First-principles data

r2SCAN meta-GGA predicts that Sr2PbTiO6 (space group #14) has an EFG V_zz (Ti) of 0.29 ×10²¹ V/m², an EFG asymmetry parameter η at the Ti site of 0.56, an absolute value of eQV_zz/h at the titanium nucleus of 1.72 MHz and a position of the highest-frequency peak in the titanium NQR spectrum of 0.356 MHz.

r2SCAN meta-GGA predicts that ZnGa2Sn2 (space group #127) has a Re ε_r at 633 nm wavelength of -35 and a dielectric loss factor ε″ at 633 nm wavelength of 16.